Q: What does DFT (LDA) give for MgAl (0 0 1) [Fd-3m, no. 227] (film 4.2 angstroms in thickness)?
A: The computed band gap is 0.0 eV.
In the lab, bulk MgAl (phase not stated) shows a band gap of 0 eV (metallic, no gap).

Task: estimate the HSE06@PBE result for a freestanding sheet of tungsten disulfide.
Answer: computed band gap 2.5 eV

Task: estimate the PBE0@PBE result for a freestanding sheet of tin disulfide.
Answer: computed band gap 3.1 eV

Task: estimate the BLYP result for AlPb (1 0 0) [C2/m, no. 12] (film 21.1 angstroms in thickness).
Answer: computed band gap 0.0 eV

Q: What does PBE0@PBE give for MgZn3S2Se2 [P3m1]?
A: The computed band gap is 3.2 eV.

Task: estimate the DFT-PBEsol result for the (0001) surface of TiTa2 [P-3m1] (14.1 Å film).
Answer: computed band gap 0.0 eV

Task: estimate the HSE06@PBE result for BaSnHf2O6 [P4/mmm, no. 123].
Answer: computed band gap 4.3 eV

Task: estimate the DFT-r2SCAN result for CoNiSi4 [Pmmn, no. 59].
Answer: computed band gap 0.0 eV

Task: estimate the DFT-PBEsol result for GeSc2SeTe3 (1 0 0) [Imm2, no. 44] (film 11.4 angstroms in thickness).
Answer: computed band gap 0.4 eV

Q: What does RPBE+U give for titanium dioxide (0 1 0) [Pnma, no. 62] (film 9.2 angstroms in thickness)?
A: The computed band gap is 3.7 eV.
When bulk TiO2 (anatase, I41/amd) is measured, the band gap is 3.2 eV (bulk value).

Q: What does BLYP give for lithium [Im-3m, no. 229]?
A: The computed band gap is 0.0 eV.
When it is measured, the band gap is 0 eV (bcc, a metal, no gap).

Q: What does DFT-HSE06 give for a sheet of MgBr2?
A: The computed band gap is 6.1 eV.

Task: estimate the PBEsol+D3(BJ) result for a freestanding sheet of Sb2Te2S.
Answer: computed band gap 0.5 eV

Q: What does DFT-PBEsol give for a (110) film of AlAs (about 14 Å thick, with P for the outermost As)?
A: The computed band gap is 0.7 eV.

Task: estimate the DFT-PBE result for InGaB6N4P4 [Cm, no. 8].
Answer: computed band gap 0.0 eV

Q: What does DFT (LDA) give for the (100) surface of W2CoB2 [Immm] (4.7 Å film)?
A: The computed band gap is 0.0 eV.